Computed values

BiFe2AlO6 (R3, No. 146)
functional: AM05
magnetic moment: 0.00 μ_B/atom